crystal & space group & method & remark & E$_{form}$ [eV atom⁻¹] \\
\hline
Ti$_2$Se$_3$ & R$\bar{3}$, no. 148 & SCAN & doubtful: it includes the strain energy of another functional's geometry & -1.3 \\